r2SCAN+rVV10//rev-vdW-DF2 predicts that the reaction cyclo[C(CC)CHCHCHCH]* → CHCHCHCHCCC* on Mo(110) precovered with 10.7 O per nm² (1.12 nm² cell) (remark: the same calculation in rev-vdW-DF2 missed its lab check on clean surfaces' barriers; the layer rearranges into a higher form than its reference, and a lower one may exist; the layer has a lower arrangement that the search missed; the barrier may be far too high, as the path may not begin at the reactant's lowest pose) has an activation barrier from the adsorbed reactant of 1.47 eV and a reverse activation barrier from the adsorbed product of 0.99 eV.
r2SCAN+rVV10//rev-vdW-DF2 gives the reaction CH3OH* → CH3O* + H* on Ir(211) precovered with 1.6 (EtCp) per nm² (1.82 nm² cell) (remark: the same calculation in rev-vdW-DF2 missed its lab check on clean surfaces' barriers) an activation barrier from the adsorbed reactant of 0.45 eV and a reverse activation barrier from the separately adsorbed products of 1.39 eV.
rev-vdW-DF2 predicts that Rh(CH2CHCH2)(CO)2(a) → Rh(CH2CHCH2)(CO)(a) + CO(a) on the rhodium (100) surface (remark: this method missed its lab check; it probably has a faster way to split) has an activation barrier from the adsorbed reactant of 0.15 eV and an energy of the transition state relative to the gas-phase reactant of -3.58 eV.
optB88-vdW//rev-vdW-DF2 gives RuO(CH2CHCHCH2)(a) → RuO(a) + CH2CHCHCH2(a) on the ruthenium (10-15) surface (remark: the same calculation in rev-vdW-DF2 missed its lab check; a bond is so stretched that an adsorbate may be little more than its pieces) an activation barrier from the adsorbed reactant of 0.19 eV.